Computed values

* In5AlNAs5 in Cm, #8: PET-OMat-S (machine-learned potential) Debye temperature from elastic constants 252.2 K
* Sr2ZrNbO6 in C2/m, #12: PBEsol Debye temperature from elastic constants 474.1 K
* ZrAuSb in Pnma: r2SCAN Debye temperature from elastic constants 212.8 K
* ordered ScSb2O4Br0.5Cl0.5 in I4/mmm, #139: PBEsol Debye temperature from elastic constants 403.3 K